DFT results

formula & symmetry & method & remark & energy of mixing from BaIrPtO6 and BaIrPtS6 in the P312 structure [meV/atom] \\
\hline
BaIrPtS4O2 & C2 & r²SCAN & doubtful: the cell and its end members may not have kept one structure & -0.613 \\